Calculated properties

α-cristobalite SiO2(101) with 4.9 single silanols per nm², band of the antisymmetric C-H stretch of CH3 bonded to N (the higher in wavenumber of 2 such; 3 modes per cell) at the reacting site after the step O-SiMe3* + ZrCp(NMe2)3 → O-Zr(C5H5)(NMe2)2* + SiMe3(NMe2) (earlier: SiMe3(NMe2) binds at O-H and loses NMe2 as HNMe2), 1.6 nm² cell | r²SCAN+rVV10 (remark: such values missed their lab check in r2SCAN+rVV10; the product may have lower forms) | harmonic band position averaged over modes with intensities as weights 3104 1/cm | anharmonic wavenumber estimated from a Morse potential 2969 1/cm | harmonic frequency of the deuterated isotopologue (D replacing H) 2295 1/cm